Simulation summary

Compound & Symmetry & Method & Volume [Å³/atom] \\
\hline
CrW₂Te₂Se₄ & Pc, monoclinic & r2SCAN+rVV10 & 22.2 \\